r2SCAN+rVV10 run on otherwise H-covered Ge(110), band of the wag of SiH2 bonded to C and Ge (mixed with the rock of CH3 bonded to Si; Si-C stretch of CH3 bonded to Si; one mode per cell) at the reacting site after the step SiH3CH3(g) → SiH2CH3* + H* (at two bonded surface atoms (bare Ge and bare Ge)), 1.4 nm² cell (remark: the product may have lower forms) finished: assigned motion's contribution to the vibrational band = 43 %
r2SCAN+rVV10 run on hydroxylated tetragonal SrTiO3(001), SrO-ended, with 3.3 OH that bridge two Sr and 3.3 lattice OH per nm², band of the bend of OH bonded to two Sr (mixed with the skeletal bend at OH bonded to two Sr and Ti; 5 modes per cell), 1.2 nm² cell (remark: the real surface's full reconstruction is left out) finished: assigned motion's contribution to the vibrational band = 78 %
r2SCAN+rVV10 run on hydrogen-terminated silicon (100)-(2×1) with one hydrogen atom at each end of every dimer, band of the symmetric B-Cl stretch of Cl bonded to B (mixed with the motion of the slab's own bonds; Si-B stretch of B bonded to two Cl and Si; one mode per cell) at the reacting site after the step Si-H* + BCl3 → Si-BCl2* + HCl, 1.2 nm² cell (remark: the product may have lower forms; less sure, as it couples to atoms that were held) finished: assigned motion's contribution to the vibrational band = 32 %
r2SCAN+rVV10 run on α-cristobalite SiO2(101) with 4.9 single silanols per nm², band of the skeletal bend at CH bonded to two C and Ru (mixed with the antisymmetric Ru-C stretch of CH bonded to two C and Ru; one mode per cell) at the reacting site after the step O-H* + Ru(EtCp)(dmpd) → O-Ru(EtCp)* + Hdmpd (dmpd = 2,4-dimethylpentadienyl), 1.6 nm² cell (remark: the product may have lower forms) finished: assigned motion's contribution to the vibrational band = 51 %
r2SCAN+rVV10 run on hydroxylated α-Al2O3(0001) surface with 15.3 bridging OH groups per nm², band of the rock of CH3 bonded to Si (mixed with the bend of OH bonded to two Al; the highest in wavenumber of 3 such; 3 modes per cell) at the reacting site after the step O-H* + SiMe3Cl → O-SiMe3* + HCl, 1.4 nm² cell (remark: the product may have lower forms) finished: assigned motion's contribution to the vibrational band = 56 %
r2SCAN+rVV10 run on hydroxyl-covered monoclinic ZrO2(-111) with 4.5 bridged OH groups per nm², band of the skeletal bend at Zr bonded to Cl and six O (mixed with the Hf-O stretch of O bonded to Hf and two Zr; bend of OH bonded to Hf and Zr; one mode per cell) at the reacting site after the step O-H* + HfCl4 → O-HfCl3* + HCl, 1.3 nm² cell (remark: the product may have lower forms) finished: assigned motion's contribution to the vibrational band = 30 %
r2SCAN+rVV10 run on hydroxylated monoclinic HfO2(-111), with 2.3 terminal OH and 2.3 bridging OH per nm², band of the bend of OH bonded to Hf (one mode per cell) at the reacting site before the step OH* + EtSH → SEt* + H2O, 1.3 nm² cell finished: assigned motion's contribution to the vibrational band = 78 %
r2SCAN+rVV10 run on adsorbate-free Cu(111), band of the skeletal bend at CH bonded to two C (mixed with the skeletal bend at CH bonded to two C and Cu; the 4th highest in wavenumber of 5 such; one mode per cell) at the reacting site after the step aniline → NHPh* + H* (aniline dissociates at a bond to H), 0.9 nm² cell (remark: the product may have lower forms) finished: assigned motion's contribution to the vibrational band = 41 %